Calculated properties

At the HISS level, an N vacancy near the SiO$_2$/polar-GaN interfaces (0.7 Å into the GaN from interface 2 (N-face (000$\bar{1}$) GaN against SiO$_2$), site bonded to 3 Ga + 1 Si) (remark: one site in one model; the defect moves or rebonds away from this site; includes a wider rearrangement of the stack; the same calculation in HSE06 missed its lab check) shows a transition level above valence band of GaN (+3/+1) of 1.56 eV.